formula  space group  case  theory  remark  result
Y$_2$Cu$_3$InGa$_4$ intermetallic  #115  neutral In-on-Y antisite, 30-atom cell  r2SCAN+SOC  -  N(E) within ~0.4 eV of E$_F$ 0.343 states/eV per atom
scandium indium aluminum nitride Sc$_3$InAl$_2$N$_6$  #47  neutral Sc-on-In antisite, 48-atom cell, from the pure elements  HSE06  doubtful: it includes the strain energy of another functional's geometry  formation enthalpy -5.00 eV
alpha-PbO2-type SnO$_2$  -  W-on-Sn substitution, 1 in 8  PBEsol  doubtful: the cell isn't fully relaxed  cell spin magnetic moment 1.393 μ_B; max. atomic spin moment m$_s$ 0.556 μ_B
MgGa$_2$ intermetallic  #194  (0001)-oriented surface, 10.2 Å film  optB88-vdW  doubtful: it includes the strain energy of another functional's geometry  surface energy per unit area 1.08 J/m²
ordered Si$_{0.25}$Ge$_{0.75}$O$_2$  #18  -  r2SCAN  -  CBM effective mass 0.48 m0
Ti$_4$IrRh intermetallic  #123  (101)-oriented surface, 11.6 Å film  r2SCAN+SOC  doubtful: it includes the strain energy of another functional's geometry  surface energy per unit area 2.52 J/m²
rubidium sodium zinc sulfide RbNaZnS$_2$  #15  (001)-oriented surface, 10.6 Å film  LDA  -  ionisation energy 4.52 eV
Mg3BN3  P4/mmm  neutral Mg vacancy (5-fold site), 56-atom cell  r2SCAN  -  mean outward relaxation of the nearest neighbours around the defect 0.172 angstrom; maximum host-atom displacement 0.175 angstrom
AgCd2AlSe4  I-42m  (100) surface, 12.0 Å film  HSE06  -  surface energy per unit area 0.52 J/m²
La$_8$Rh$_3$Co intermetallic  #166  -  r2SCAN  -  lattice parameter a 8.440 angstrom; unit-cell edge length c 18.43 angstrom
La$_2$YNi intermetallic  #99  (110)-oriented surface, 9.8 Å film  HSE06  -  work function φ 2.78 eV
AlB4P3As2  R3m  N substituting for As (4-fold site), 1 in 14  r2SCAN+D3(BJ)-ATM  -  calculated width of the largest electronic gap close to E$_F$ 0.341 eV; calculated E$_{gap}$ (HOMO-LUMO) 0.341 eV